{"formula": "ferroelectric orthorhombic HfO2", "case": "scandium–nitrogen complex (Sc_Hf–N_O), charge +3, spin 1/2, on the O site with 3 Hf at a mean 2.10 Å, about C1 symmetry, nucleus: O with 1 N at 1.34 Å, 1 Sc at 2.14 Å and 2 Hf at 2.36 to 2.81 Å, 1.34 Å from the atom with the most spin", "xc": "r2SCAN on HSE06 geometries", "remark": "the electron may be partly the host's own; in a test radical the isotropic part was over 25% off the all-electron value", "isotropic ¹⁷O hyperfine constant A_iso [MHz]": -28.7, "anisotropic part b of the ¹⁷O hyperfine interaction (A∥ = a_iso + 2b) [MHz]": -34.5}
{"formula": "A-type La2O3", "case": "aluminum substitutional on lanthanum (Al_La), charge -1, Cs but nearly C3v symmetry, local vibrational mode: the 4th highest of 4, mainly a stretch of O-Al", "xc": "r²SCAN", "remark": "its lab check passed, but had no case like this", "harmonic isotopic shift on replacing ¹⁶O with ¹⁸O at a site 1.81 Å from the defect's Al [cm^-1]": -11.5}
{"formula": "Y/Ta-codoped Hf0.5Zr0.5O2 in the antipolar Pbca phase, 6.25 cation% Y and 6.25 cation% Ta", "case": "epitaxially strained to the (001) plane of the polar phase at 0% biaxial strain, in its own lowest-energy orientation, single Hf14Zr14Y2Ta2O64 SQS", "xc": "r²SCAN", "remark": "not checked against measurements", "shortest pseudocubic lattice parameter [Å]": 5.038, "middle pseudocubic lattice parameter [Å]": 5.061, "max(apc, bpc, cpc) [Å]": 5.273}
{"formula": "gas-phase abstraction Pt(CH3)2(cod) + F → Pt(CH2)(CH3)(cod) + HF", "case": "cod: 1,5-cyclooctadiene", "xc": "collision theory for hard spheres 5 Å across", "remark": "not checked against measurements; no saddle was found, and the real rate may be far lower", "log10 of the upper-bound bimolecular rate constant in cm³/(molecule·s) at 100 °C (high-pressure limit)": -9.3, "log10 of the upper-bound bimolecular rate constant in cm³/(molecule·s) at 200 °C (high-pressure limit)": -9.2, "log10 of the upper-bound bimolecular rate constant in cm³/(molecule·s) at 300 °C (high-pressure limit)": -9.2, "log10 of the upper-bound bimolecular rate constant in cm³/(molecule·s) at 400 °C (high-pressure limit)": -9.2}
{"formula": "amorphous SiO2 with an areal fluorine density of 4.1 atoms/nm²", "case": "etch step (*O)SiF3 + H2O(g) → *OH + SiF3(OH)(g) (H2O breaking the last Si-O back bond; once the site has reacted with 2 HF), initial coordination shell of the reacting Si: 3 F at 1.56, 1.57 and 1.57 Å plus 1 O at 1.60 Å, scissile bond 1.60 Å, supercell area 1.45 nm²", "xc": "r2SCAN+rVV10", "remark": "one patch of a glass that a learned potential made; one site of one small amorphous model; the surface is metastable, as it has a lower form", "length of the newly formed O–H bond in the product [Å]": 0.97}
{"formula": "amorphous Ga2O3", "case": "Ga atom (with a share of the trapped electrons; neighbours O at 1.90, 1.94 and 2.01 Å; H at 2.07 Å; nearest metal Ga at 2.49 Å; 1.44 Å from the defect) at an O vacancy holding one H (charge -1; as H on metal; the missing O was bonded to 3 Ga; nearest metals Ga at 1.4 Å, Ga at 1.7 Å, Ga at 2.1 Å, Ga at 3.1 Å and Ga at 3.5 Å)", "xc": "r²SCAN", "remark": "such values missed their lab check; a learned potential made the glass; metals trap two of the electrons", "gallium-71 quadrupolar coupling C_Q [MHz]": -26.5, "EFG asymmetry parameter η": 0.46}
{"formula": "surface step Mo(acac)3* → Mo(acac)2* + acac* on a slab of Mo(110) carrying 8.0 preadsorbed CO per nm²", "case": "1.75 nm² cell, acac: acetylacetonate", "xc": "harmonic transition-state theory on optB88-vdW//rev-vdW-DF2", "remark": "the same calculation in rev-vdW-DF2 missed its lab check on clean surfaces' barriers; a lower path may have been missed; any barrier to entering the layer is left out; may be too fast, as any rise to the separated fragments isn't counted", "base-10 logarithm of the reaction probability per incident gas molecule at 300 °C, if not blocked by the layer": 0.0}
{"formula": "c-BN", "case": "vacancy–carbon complex (Vac_B–C_N), defect charge -2, point group C3v", "xc": "RPBE at r2SCAN's lattice", "average C–B bond length over 3 bonds to the defect C [Å]": 1.554}
{"formula": "alpha-Al2O3", "case": "tungsten substitutional on aluminum (W_Al), total magnetization (μB): 0 for q = +3, 1 for q = +2", "xc": "DD-r2SCAN", "remark": "a lower state was found", "ΔQ in the one-dimensional configuration coordinate diagram (+3/+2) [amu^½ Å]": 1.25, "largest single-atom relaxation between charge states +3 and +2 [Å]": 0.12}
{"formula": "BeSe", "sg": "F-43m", "case": "under uniaxial tension along [100], all other stress components relaxed", "xc": "r²SCAN", "smallest Christoffel matrix eigenvalue ρv² over all directions at 27.5% tensile strain [GPa]": 7.1}
{"formula": "uncovered (111) face of iridium", "case": "band of the symmetric C-H stretch of CH3 bonded to Al (one mode per cell) at the reacting site before the step Cl* + AlMe2* → AlMe2Cl (earlier: AlMe2Cl monomer dissociates at its bond to Cl), lateral cell size 1.0 nm²", "xc": "r2SCAN+rVV10", "average length of the bonds undergoing the stretching vibration [Å]": 1.094, "Cartesian interatomic force constant along the bond [eV/Å²]": 30.1}
{"formula": "Ru(0001), with a quarter layer of O in hcp hollows (2×2)", "case": "O atom (bonded to C and Si) of intact adsorbed (3-aminopropyl)triethoxysilane, coverage 0.57 per nm²", "xc": "PBEsol ΔSCF on r2SCAN+rVV10 geometries", "remark": "its lab check passed, but had no case like this; the hole is probably overscreened in this small cell", "EB(O 1s) (EF = 0, calibrated to one experimental line) [eV]": 532.76}
{"formula": "amorphous Ga-Zn mixed oxide with a molar Ga-to-Zn ratio of 2:1", "case": "O atom (neighbours Ga at 1.82 Å (which has 4 O), Ga at 1.89 Å (5 O), Ga at 2.00 Å (5 O)), defect-free, melt-quenched sample 4, broadened by 1 eV, energy scale aligned to the experimental peak of ZnO", "xc": "LAK with a full core hole on r2SCAN geometries", "remark": "such values missed their lab check; a learned potential made the glass", "rising-edge energy at 0.25 Mb in the O K-edge absorption spectrum [eV]": 532.82, "centroid energy of the O K-edge absorption spectrum between 528 and 548 eV [eV]": 539.00, "O K-edge XAS peak position (1st of 3 peaks) [eV]": 535.2, "O K-edge absorption peak energy (2nd of 3 peaks) [eV]": 540.0, "O K-edge absorption peak energy (3rd of 3 peaks) [eV]": 544.8}
{"formula": "reduced-density amorphous InGaZnO4 (ρ = 5.24 g cm⁻³)", "case": "mean spectrum of 64 random O atoms, 1 eV-broadened spectrum of the pristine material, energy-calibrated to the exp. ZnO peak", "xc": "LAK with a full core hole on r2SCAN geometries", "remark": "not checked against measurements; a learned potential made the glass", "peak photoabsorption cross section in the single-peaked O K-edge spectrum [Mb]": 0.92}
{"formula": "SiC", "sg": "F-43m", "case": "substitutional As on the Si site at the C-core 90° Shockley partial, Burgers vector 1/6⟨112⟩, line along ⟨110⟩, glide plane (111), core structure: glide set, with the double-period reconstruction, one defect per 12.3 Å of line", "xc": "r²SCAN", "remark": "this method missed its lab check in Si", "segregation energy to the dislocation with EF at VBM + 0.52 eV, sign chosen so that positive means attraction [eV]": 0.26, "segregation energy to the dislocation with EF at VBM + 1.72 eV, sign chosen so that positive means attraction [eV]": 0.26}
{"formula": "wurtzite AlN", "sg": "P63mc", "case": "Be on Al's site next to Ti on Al's site, charge +1, spin 1/2, about Cs symmetry, nucleus: Ti with 4 N at 1.91 Å, part of the defect, 5.0 Å from the atom with the most spin", "xc": "PBEsol on HSE06 geometries", "∫(ρ↑ − ρ↓) dV over the atom's Voronoi cell [electrons]": 0.006}